Calculated properties

ωB97M-V//ωB97X-D3(BJ) gives the gas-phase dissociation CF3CH2OCF2CHF2 → CHF2CF2OCHCF3 + H (parent molecule: 1,1,2,2-tetrafluoroethyl 2,2,2-trifluoroethyl ether) (remark: not checked against measurements) a bond dissociation energy at 0 K of 4.23 eV.
CCSD(T)//ωB97X-D3(BJ) gives bond scission in a free ZrCl2(NH2) molecule to form ZrCl2 and NH2 (remark: not checked against measurements) a bond dissociation energy at 0 K of 4.60 eV.
ωB97M-V//ωB97X-D3(BJ) predicts that the gas-phase dissociation ZrF4(thf) → ZrF4 + THF (thf: tetrahydrofuran) (remark: not checked against measurements) has a bond dissociation energy at 0 K of 1.01 eV.
r2SCAN-D4//ωB97X-D3(BJ) predicts that the unimolecular decomposition of ReOF(g) to ReF(g) and O(g) (remark: not checked against measurements; a ground state's spin is unsure) has a bond dissociation energy at 0 K of 7.16 eV.
PBE0-D3(BJ)//ωB97X-D3(BJ) gives bond scission in a free Mo(C2H4)(CO)5 molecule to form Mo(CO)5 and C2H4 (remark: not checked against measurements) a bond dissociation energy at 0 K of 1.19 eV.
ωB97M-V//ωB97X-D3(BJ) gives the gas-phase dissociation ZrCp2Me2 → ZrCp2Me + CH3 (remark: not checked against measurements) a bond dissociation energy at 0 K of 2.64 eV.
CCSD(T)//ωB97X-D3(BJ) gives the unimolecular decomposition of GeF2Br(g) to GeFBr(g) and F(g) (remark: not checked against measurements) a bond dissociation energy at 0 K of 3.12 eV.
ωB97M-V//ωB97X-D3(BJ) predicts that the gas-phase dissociation CH3CF3 → CF3 + CH3 (parent molecule: 1,1,1-trifluoroethane) (remark: not checked against measurements) has a bond dissociation energy at 0 K of 4.43 eV.
B2GP-PLYP-D3(BJ)//ωB97X-D3(BJ) predicts that LaO → La + O (gas phase) (remark: not checked against measurements; includes a large, rough spin-orbit shift; spin-contaminated; an atom's spin-orbit lowering may be too small) has a bond dissociation energy at 0 K of 7.85 eV.
ωB97M-V//ωB97X-D3(BJ) gives the gas-phase dissociation W(OMe) → W + OCH3 (remark: not checked against measurements; includes a large, rough spin-orbit shift; a ground state's spin is unsure) a bond dissociation energy at 0 K of 4.12 eV.
B2GP-PLYP-D3(BJ)//ωB97X-D3(BJ) predicts that the gas-phase dissociation Zr(NMe2)3 → Zr(NMe2)2 + NMe2 (remark: not checked against measurements; a ground state's spin is unsure) has a bond dissociation energy at 0 K of 4.01 eV.
ωB97M-V//ωB97X-D3(BJ) gives the gas-phase dissociation 2-C5F8 → CF3CFCCCF3 + F (parent molecule: octafluoro-2-pentyne) (remark: not checked against measurements) a bond dissociation energy at 0 K of 4.42 eV.